DFT results

Formula & Symmetry & Theory & Result \\
\hline
K₂PtBi₂ & Cmcm & r²SCAN+rVV10 & signed distance to the hull of all other phases (positive above) -3 meV atom⁻¹ \\
AuAsTe & P2₁2₁2₁ & r²SCAN+D4 & signed distance to the hull of all other phases (positive above) 23 meV atom⁻¹ \\
NaLa(CO₃)₂ & Pmc2₁ & DFT-PBE & signed distance to the hull of all other phases (positive above) -94 meV atom⁻¹ \\
KP4N7 & Pnma & DFT-r2SCAN & signed distance to the hull of all other phases (positive above) -33 meV atom⁻¹ \\
Na3AgBi2O6 & C2 & DFT-r2SCAN & signed distance to the hull of all other phases (positive above) 24 meV atom⁻¹ \\
Cs2TlF5 & Cmcm & DFT-r2SCAN & signed distance to the hull of all other phases (positive above) 30 meV atom⁻¹ \\
Co₄Fe₅Ge₃O₁₆ & Cm & r²SCAN+U & signed distance to the hull of all other phases (positive above) 21 meV atom⁻¹ \\
TlLaTe₂ & Fm3̄m & r²SCAN+rVV10 & signed distance to the hull of all other phases (positive above) 130 meV atom⁻¹ \\
CuCl2 & I-42d & DFT-r2SCAN & signed distance to the hull of all other phases (positive above) 93 meV atom⁻¹ \\
Li2AgB2 & R-3m & DFT-r2SCAN & signed distance to the hull of all other phases (positive above) 51 meV atom⁻¹; electronic density of states at the Fermi level N(E_F) 0.18 per eV per atom \\
BiFeO3 & Cm & DFT-r2SCAN & signed distance to the hull of all other phases (positive above) 4 meV atom⁻¹ \\
SrNi₂F₆ & I4̄2m & DFT-r2SCAN & signed distance to the hull of all other phases (positive above) 51 meV atom⁻¹ \\
Hg₂AlBr₄ & P1̄ & r²SCAN+D4 & signed distance to the hull of all other phases (positive above) 1 meV atom⁻¹ \\
PaO₂Cl & P6₃/mmc & r²SCAN+rVV10 & signed distance to the hull of all other phases (positive above) 49 meV atom⁻¹ \\
V₂O₃F & Imma & r²SCAN+U+rVV10 & signed distance to the hull of all other phases (positive above) -1 meV atom⁻¹ \\
Ir₂SbAsTe₂ & P2₁ & DFT-r2SCAN & signed distance to the hull of all other phases (positive above) 25 meV atom⁻¹ \\
LuBiSe₃ & Pnma & r²SCAN+rVV10 & signed distance to the hull of all other phases (positive above) 91 meV atom⁻¹ \\
AgHg4O4F & C2/c & r²SCAN+rVV10 & signed distance to the hull of all other phases (positive above) 14 meV atom⁻¹ \\
Pt₅Cu₄Sb & P1̄ & DFT-r2SCAN & signed distance to the hull of all other phases (positive above) 2 meV atom⁻¹; electronic density of states at the Fermi level N(E_F) 0.37 per eV per atom \\
CeYSc₂O₆ & Pmn2₁ & r²SCAN+U & signed distance to the hull of all other phases (positive above) 13 meV atom⁻¹ \\
Lu2BiO2 & I4/mmm & DFT-r2SCAN & signed distance to the hull of all other phases (positive above) -51 meV atom⁻¹ \\
mercuric bromoiodide & Pnma & r²SCAN+D4 & signed distance to the hull of all other phases (positive above) 12 meV atom⁻¹ \\
Cs₂KYBr₆ & P4₂/m & r²SCAN+rVV10 & signed distance to the hull of all other phases (positive above) 4 meV atom⁻¹ \\
BaGa₂Ge₂ & Cmcm & DFT-r2SCAN & signed distance to the hull of all other phases (positive above) 20 meV atom⁻¹; electronic density of states at the Fermi level N(E_F) 0.11 per eV per atom \\
BePO3F & P21 & r²SCAN+rVV10 & signed distance to the hull of all other phases (positive above) 18 meV atom⁻¹ \\
SrSn₂Sb₂ & R3̄m & DFT-r2SCAN & signed distance to the hull of all other phases (positive above) 1 meV atom⁻¹; electronic density of states at the Fermi level N(E_F) 0.024 per eV per atom \\
lanthanum cobalt oxide & P1̄ & r²SCAN+U & signed distance to the hull of all other phases (positive above) -29 meV atom⁻¹ \\
Na₂H(BH₄) & Pc & DFT-r2SCAN & signed distance to the hull of all other phases (positive above) 34 meV atom⁻¹ \\
Pd₃S₄Cl₂ & C2/m & r²SCAN+rVV10 & signed distance to the hull of all other phases (positive above) 18 meV atom⁻¹ \\
Mn₃AuN & Pm3̄m & DFT-r2SCAN & signed distance to the hull of all other phases (positive above) -39 meV atom⁻¹; electronic density of states at the Fermi level N(E_F) 0.27 per eV per atom \\
CuFeO(AsO₄) & C2/c & r²SCAN+rVV10 & signed distance to the hull of all other phases (positive above) 38 meV atom⁻¹ \\
zinc(II) hydroxide & Pmn2₁ & r²SCAN+rVV10 & signed distance to the hull of all other phases (positive above) 36 meV atom⁻¹ \\